[r2SCAN (VASP)] O on Fe(110) under +2% strain: ΔE_ads(O, θ = 1/4 ML) = -3.62 eV, E_ads(O) from 1/4 to 1/2 ML = -2.57 eV, adsorption energy of oxygen on increasing the coverage from 1/2 to 1 ML = -1.49 eV, ΔΦ at 1/4 ML = 0.37 eV, O–surface stretching frequency at 1/4 ML = 480 cm⁻¹
[PET-MAD (a learned potential)] Mo Σ17(334) GB with interstitial S at site 3: GB segregation energy E_seg per defect = -2.48 eV, excess volume Vex = 0.484 Å
[RPA (GPAW)] monolayer Pt/Au(111) surface with adsorbed oxygen: ΔE_ads(O, θ = 1/4 ML) = -1.60 eV, E_ads(O) from 1/4 to 1/2 ML = -0.895 eV, adsorption energy of oxygen on increasing the coverage from 1/2 to 1 ML = 0.279 eV
[r2SCAN (VASP, relaxed)] silicon contacted by amorphous Ti0.50Si0.50 (sample 1) with B in place of Si at site 4 of plane 4 (4 neighboring Si atoms): segregation energy E_seg from the bulk = -0.575 eV, ΔSBH for electrons = 0.527 eV, extra volume due to the impurity atom = -12.3 Å3
[PET-MAD (a learned potential)] B hopping along Si⁰-Si²⁺-O at a Si(001)/SiO2 interface, model A (entry 54: Si-Si 2.40 Å, Si-O-Si 148°): E_form vs. the atom in crystalline Si = 2.43 eV, site energy difference (final site minus initial site) = -1.21 eV
[CCSD(T) (PySCF, jul-cc-pV(D+d)Z)] oxidative addition of the H3Si–NHSiH3 bond to AlCl: entrance-channel well depth = 24.39 kJ mol⁻¹, insertion barrier height = 73.93 kJ mol⁻¹, ΔE_rxn = -109.59 kJ mol⁻¹
[HSE06] Si hopping along O-Sn(for Si⁴⁺)-O at a rough Si(001)/SiO2 interface (around 13: Si-O-Si 132° and 121°) at +6.0% strain: E_form vs. the atom in crystalline Si = 0.887 eV, site energy difference (final site minus initial site) = 0.155 eV
[r2SCAN (VASP, relaxed)] Se impurity occupying Si site 1 in layer 2 of an amorphous Ti0.50Si0.50 contact to Si (1 Ti and 4 Si neighbors, wide sample 1): segregation energy E_seg from the bulk = -1.25 eV, ΔSBH for electrons = 0.00755 eV, extra volume due to the impurity atom = 2.93 Å3
[r2SCAN (VASP, relaxed)] Ga_Ge at the a-Ti0.50(Si,Ge)0.50/Si0.5Ge0.5 contact (plane 5, site 8, 1 Ge + 3 Si neighbours, wide sample 3): segregation energy E_seg from the bulk = -0.191 eV, ΔSBH for electrons = 0.371 eV, extra volume due to the impurity atom = -0.644 Å3
[r2SCAN (VASP)] O_ads on (111)-oriented Rh: ΔE_ads(O, θ = 1/4 ML) = -1.95 eV, ΔΦ at 1/4 ML = 0.70 eV
[PET-MAD (a learned potential, grain ang: 16, relaxed ang: 12)] a Σ5(310) grain boundary in Cu with S in hole 1 and S for its tight atom: GB segregation energy E_seg per defect = -0.876 eV, excess volume Vex = 1.87 Å
[PET-MAD (a learned potential)] a Σ11(332) grain boundary in W with P in hole 2 and O in hole 3: GB segregation energy E_seg per defect = -2.62 eV, GB energy = -1.21 J/m^2, excess volume Vex = 0.856 Å
[a tunnelling model on HSE06 + spin-orbit coupling] amorphous Ti0.50Si0.50 contact on Si (sample 1) with P at void site 2 of the film, next to 1 Ti and 4 Si atoms: log10 of the specific contact resistivity in Ω·cm² = -9.15
[PET-MAD (a learned potential)] Be migration along O-Si⁴⁺-O at the Si(001)/SiO2 interface under +5.0% strain (model B, around site 6, Si-O-Si angles 128° and 131°): site energy difference (final site minus initial site) = 0.190 eV, activation barrier Ea for the diffusion jump = 2.10 eV
[r2SCAN (VASP, relaxed)] P replacing Si in atomic layer 1 of the interface between amorphous Ti0.50(Si,Ge)0.50 and Si0.5Ge0.5 (site 1, coordinated to 3 Ge and 1 Si, wide sample 10): segregation energy E_seg from the bulk = -0.86 eV, ΔSBH for electrons = -0.108 eV, extra volume due to the impurity atom = -0.0714 Å3
[the mean of r2SCAN and BEEF-vdW] oxygen on Co(0001) (remark: may be unconverged): ΔΦ at 1/4 ML = 0.69 eV
[BEEF-vdW (VASP)] O_ads on (111)-oriented Cu: ΔE_ads(O, θ = 1/4 ML) = -1.40 eV, E_ads(O) from 1/4 to 1/2 ML = -0.0895 eV, adsorption energy of oxygen on increasing the coverage from 1/2 to 1 ML = 1.27 eV, ΔΦ at 1/4 ML = 1.07 eV, O–surface stretching frequency at 1/4 ML = 442 cm⁻¹
[r2SCAN (VASP, relaxed)] Se replacing Si in atomic layer 2 of the interface between amorphous Ti0.50(Si,Ge)0.50 and Si0.5Ge0.5 (site 1, coordinated to 1 Ge and 3 Si, wide sample 3): segregation energy E_seg from the bulk = -1.62 eV, ΔSBH for electrons = -0.182 eV, extra volume due to the impurity atom = 6.30 Å3
[r2SCAN] Σ13(320) grain boundary in Ir with substitutional Cl at the loose site: GB segregation energy E_seg per defect = -3.27 eV, excess volume Vex = 1.21 Å
[PET-MAD (a learned potential, unrelaxed)] silicon contacted by amorphous Ni0.50Si0.50 (sample 3) with Sb in place of Si at site 1 of plane 3 (4 neighboring Si atoms): segregation energy E_seg from the bulk = -0.0319 eV
[r2SCAN (VASP, relaxed, spin orbit: False)] substitutional Sn on Si site 12 (8 Ti and 1 Si neighbors) in the film of the amorphous Ti0.62Si0.38/Si contact (sample 1): segregation energy E_seg from the bulk = 0.99 eV, ΔSBH for electrons = -0.0157 eV, extra volume due to the impurity atom = 6.11 Å3
[HSE06] Ge diffusion in a-SiO2 model G along Si⁴⁺–O–Si⁴⁺ linkage 21 (∠Si–O–Si = 130°): E_form vs. the atom in crystalline Si = 3.17 eV, site energy difference (final site minus initial site) = -0.304 eV, activation barrier Ea for the diffusion jump = 1.36 eV
[kinetic Monte Carlo on r2SCAN (our DFT code)] oxygen on W(110), after 100 L of O2 at 300 K: O coverage = 0.77 ML
[PET-MAD (a learned potential)] S hopping along Ge(for Si¹⁺)-O-Si⁴⁺ at a Si(110)/SiO2 interface, model C (across 10: Si-O-Si 135°): site energy difference (final site minus initial site) = 0.540 eV, activation barrier Ea for the diffusion jump = 1.11 eV
[a tunnelling model on HSE06 + spin-orbit coupling] Ga_Si at the a-Ti0.33Si0.67/Si contact (sample 2, plane 2, site 4, neighbours: 1 Ti, 4 Si): log10 of the specific contact resistivity in Ω·cm² = -9.09
[PET-MAD (a learned potential)] Ru (11-22) grain boundary with S at interstitial site 1: GB segregation energy E_seg per defect = -0.38 eV, GB energy = 0.278 J/m^2, excess volume Vex = 0.527 Å
[r2SCAN] In-on-Si substitution with 1 Ti, 2 Ge and 2 Si neighbours at the a-Ti0.33(Si,Ge)0.67-on-Si0.5Ge0.5 contact (layer 1, site 2, sample 2): extra volume due to the impurity atom = 7.65 Å3, residual energy after dopant removal = 0.00073 eV, absolute residual volume change after dopant removal = 0.12 Å3
[r2SCAN] Sb for Si in plane 4 (site 6, with 4 Si as neighbours) at a contact of amorphous Ti0.50Si0.50 on Si, wide sample 6: extra volume due to the impurity atom = 6.73 Å3, residual energy after dopant removal = 0.00092 eV, absolute residual volume change after dopant removal = 0.049 Å3
[PET-MAD (a learned potential)] Σ3(111) grain boundary in Mo with C in hole 1 and C in hole 3 and S for its tight atom: GB segregation energy E_seg per defect = -0.749 eV, excess volume Vex = 1.64 Å
[PET-MAD (a learned potential)] aluminum diffusion via Si⁰-Si³⁺-O in Si(110)/SiO2 interface model E (entry 2, d(Si-Si) = 2.30 Å, ∠Si-O-Si = 121°) with a net charge of +1: site energy difference (final site minus initial site) = 1.48 eV, activation barrier Ea for the diffusion jump = 1.65 eV
[PET-MAD (a learned potential)] Tl jump along the O-Si⁴⁺-O unit at site 30, with Si-O-Si angles of 161° and 154°, in model A of the Si(001)/SiO2 interface strained by +3.0%: site energy difference (final site minus initial site) = 6.65 eV, activation barrier Ea for the diffusion jump = 6.65 eV
[the mean of r2SCAN and BEEF-vdW] O on Pt(111) under -3% strain (remark: the structure didn't stay intact): ΔE_ads(O, θ = 1/4 ML) = -0.766 eV, E_ads(O) from 1/4 to 1/2 ML = -0.399 eV, adsorption energy of oxygen on increasing the coverage from 1/2 to 1 ML = 1.40 eV, ΔΦ at 1/4 ML = 0.12 eV, O–surface stretching frequency at 1/4 ML = 482 cm⁻¹, energy change on swapping the surface and subsurface layers under oxygen = 0.00 eV atom⁻¹